{"formula": "BaBiI6K", "sg": "P312", "xc": "AK13", "remark": "doubtful", "electron effective mass [electron masses]": 3.86}
{"formula": "Zn2Hg2Se2STe", "sg": "Pm", "xc": "HLE17", "electron effective mass [electron masses]": 0.09}
{"formula": "ordered Na0.5Li0.5ScSe2", "sg": "I-4", "xc": "r²SCAN", "electron effective mass [electron masses]": 1.47}
{"formula": "B2CSe", "sg": "I-42d", "xc": "mTASK", "electron effective mass [electron masses]": 0.31}
{"formula": "CuIn2LiTe4", "sg": "I-42m", "xc": "GGA-PBEsol", "electron effective mass [electron masses]": 0.06}
{"formula": "BeTe2Zn", "sg": "Pmc2_1", "xc": "r²SCAN", "electron effective mass [electron masses]": 0.32}
{"formula": "BaCa2O6Sr3", "sg": "C2/m", "xc": "r2SCAN+D3(BJ)", "remark": "doubtful", "electron effective mass [electron masses]": 0.54}
{"formula": "ordered WSe0.75S0.25Te", "sg": "Cm", "xc": "r2SCAN+D3(BJ)", "remark": "doubtful", "electron effective mass [electron masses]": 0.57}
{"formula": "BaMgMoO6Sr", "sg": "F-43m", "xc": "r2SCAN+D3(BJ)", "electron effective mass [electron masses]": 1.11}
{"formula": "Ca3Hf2O9Zr", "sg": "Cmmm", "xc": "GGA-PBEsol", "electron effective mass [electron masses]": 0.52}
{"formula": "GaMgSe2Te2Tl", "sg": "C2", "xc": "LMBJ", "remark": "doubtful", "electron effective mass [electron masses]": 0.31}
{"formula": "Zn3Sn2SiP6", "sg": "C2", "xc": "r2SCAN+rVV10", "electron effective mass [electron masses]": 0.19}
{"formula": "Bi3Mg4SbSr2", "sg": "Amm2", "xc": "r2SCAN+rVV10", "remark": "doubtful", "electron effective mass [electron masses]": 0.29}
{"formula": "Cd3Sc3As3Se2S", "sg": "Cm", "xc": "GGA-PBEsol", "remark": "doubtful: it relaxed to a cell whose proportions differ from the given one's by over 8%", "electron effective mass [electron masses]": 0.20}
{"formula": "Ge2LaNbO8", "sg": "I-4", "xc": "GGA-PBEsol", "electron effective mass [electron masses]": 1.42}
{"formula": "Cd2PCl2", "sg": "C2/m", "xc": "LDA", "electron effective mass [electron masses]": 0.32}
{"formula": "CaMg2Se3", "sg": "Immm", "xc": "SCAN+rVV10", "remark": "doubtful", "electron effective mass [electron masses]": 0.46}
{"formula": "PbZn3O4", "sg": "P-4m2", "xc": "GGA-PBEsol", "electron effective mass [electron masses]": 0.19}
{"formula": "Cs2SnCl5Br", "sg": "I4mm", "xc": "PBEsol+D3", "electron effective mass [electron masses]": 0.48}
{"formula": "Mo3Se3S2Te", "sg": "P1", "xc": "rVV10", "remark": "doubtful", "electron effective mass [electron masses]": 0.73}
{"formula": "CsRhTe2", "sg": "R-3m", "xc": "r²SCAN", "electron effective mass [electron masses]": 0.23}
{"formula": "CdInPSe", "sg": "R3m", "xc": "LMBJ", "electron effective mass [electron masses]": 0.13}
{"formula": "BaHgSe2", "sg": "Amm2", "xc": "GGA-PBEsol", "electron effective mass [electron masses]": 0.40}
{"formula": "Br3Cs2F3KMo", "sg": "Fmm2", "xc": "BEEF-vdW", "remark": "doubtful", "electron effective mass [electron masses]": 1.20}